{"formula": "beta-Mn-type Mo3Al2C", "case": "Hg dopant on an Al site, 1/8 substitution", "xc": "PBEsol", "ΔE_sub [eV]": 0.84}
{"formula": "hexagonal YPd6Ga4", "sg": "P-6m2, #187", "case": "neutral Y-on-Pd antisite defect (4-fold site), calculated in a cell of 33 atoms", "xc": "AM05", "electronic density of states near the Fermi level (within about 0.4 eV) [states/eV per atom]": 0.410}
{"formula": "monoclinic Zr3CoSi3", "sg": "C2/m, #12", "xc": "BEEF-vdW", "electronic density of states near the Fermi level (within about 0.4 eV) [states/eV per atom]": 0.558}
{"formula": "orthorhombic Ga3AlN2P2", "sg": "Amm2, #38", "case": "Zn dopant on a Ga site (site 1 of 2), 1/18 substitution", "xc": "r2SCAN", "ΔE_sub [eV]": 0.79}
{"formula": "Sn2CN2O", "sg": "Pccn", "case": "P substituting for N, 1 in 16", "xc": "DD-RSH-CAM", "theoretical largest E_g near the Fermi energy [eV]": 2.165, "theoretical occupied-unoccupied gap [eV]": 2.165}
{"formula": "triclinic CdHg7S3Te5", "sg": "P1, #1", "case": "Cl dopant on a Te site (site 1 of 5), 1/10 substitution", "xc": "HSE06", "theoretical occupied-unoccupied gap [eV]": 0.000}
{"formula": "orthorhombic YTaIr2Sb2", "sg": "Pmn2_1, #31", "xc": "SCAN+rVV10", "hole effective mass (harmonic mean over directions) [m₀]": 0.676}
{"formula": "tetragonal CaPd2In7", "sg": "I4/mmm, #139", "case": "neutral In-on-Pd antisite defect, calculated in a cell of 30 atoms", "xc": "PBEsol", "electronic density of states near the Fermi level (within about 0.4 eV) [states/eV per atom]": 0.348}
{"formula": "Y2Mo2Ge2C", "case": "(100) film, about 9 Å thick (on the ordered crystal's own axes), with Cr for the outermost Mo", "xc": "PBEsol", "net magnetic moment μ [μB/atom]": 0.46}
{"formula": "tetragonal Pd7GaAs2Te2", "sg": "I4/mmm, #139", "case": "I dopant on a Te site, 1/4 substitution", "xc": "AM05", "electronic density of states near the Fermi level (within about 0.4 eV) [states/eV per atom]": 0.363}
{"formula": "tetragonal TiPtNiZn", "sg": "I-4m2, #119", "xc": "HSE06", "remark": "doubtful: it includes the strain energy of another functional's geometry", "formation energy per atom [eV/atom]": -0.72}
{"formula": "monoclinic PtNiCu6(010) surface", "sg": "C2/m, #12", "case": "slab thickness = 7.3 Å", "xc": "r2SCAN", "surface energy γ [J/m²]": 1.88}
{"formula": "monoclinic Sn2Si5C(010) surface", "sg": "Cm, #8", "case": "slab thickness = 5.8 Å", "xc": "LDA", "remark": "doubtful: it includes the strain energy of another functional's geometry", "surface energy γ [J/m²]": 1.27}
{"formula": "BaOsFeO6", "sg": "P312", "case": "(11-20) surface, 10.2 Å film", "xc": "PBEsol", "remark": "doubtful", "surface energy γ [J/m²]": 0.70}
{"formula": "cubic YFe4P12", "sg": "Im-3, #204", "xc": "r2SCAN", "electronic density of states near the Fermi level (within about 0.4 eV) [states/eV per atom]": 0.524}
{"formula": "monoclinic Al6P5Sb(100) surface", "sg": "C2, #5", "case": "slab thickness = 5.9 Å", "xc": "BEEF-vdW", "remark": "doubtful: it includes the strain energy of another functional's geometry", "surface energy γ [J/m²]": 1.01}